DFT results

formula, symmetry, functional, K0 [GPa]
Ca₇FeHf₆N₁₄, "P1̄, No. 2", r2SCAN, 175
LuCo, "Pm3̄m, No. 221", r2SCAN, 89
AcRu₂Ge₂, "I4/mmm, No. 139", PBEsol, 119
ErSc₄SbAs₄, "I4/m, No. 87", r2SCAN, 84
Co₃Ge₂, "R3̄m, No. 166", r2SCAN, 153
Ru₃BiSb₅, "P2₁, No. 4", r²SCAN+rVV10, 126
Hf3Os4Ga2, I4/mmm, r2SCAN, 229
SrAl₂Ge₂, "P3̄m1, No. 164", r2SCAN, 61
Hf₂₁Te₈Se₆, "Imm2, No. 44", r²SCAN+rVV10, 62
chalcopyrite LiGaTe₂, -, r²SCAN+rVV10, 31
Sr4CuFeGe2O12, P4/mmm, r2SCAN, 172
Cs3Rh2Se4, C2/c, r2SCAN, 21
CaPt3P, P4/nmm, PBEsol, 161
TaNbSi, "P4/mbm, No. 127", r2SCAN, 215
Pd₁₁AgSn₂Te₄, "P4mm, No. 99", r2SCAN, 94
ordered CsI₀.₁Cl₀.₉, "P4/mmm, No. 123", r²SCAN+rVV10, 20